First-principles data

Compound; System; Functional; Remark; Binding-energy shift ΔE_B of the C 1s level relative to C with 2 H, C and Al as neighbors in gaseous Et3Al [eV]
clean surface of InGaZnO4 in the amorphous phase; "C atom (bonded to 2 H, C and Al; C-C 1.53 Å, C-Al 1.96 Å) of intact adsorbed AlEt3, coverage 0.86 per nm²"; HSE06 ΔSCF on r2SCAN+rVV10 geometries; "not checked against measurements; one small patch, and a learned potential made the glass; at best metastable, as a reacted form is lower"; -0.17